{"compound": "InH(NH₃)⁺ + H + 2e⁻ channel in electron ionization of gaseous InH₂(NH₃)", "method": "CCSD(T)//ωB97X-D3(BJ)", "remark": "not checked against measurements", "Eth (thermochemical, 0 K) [eV]": 8.58}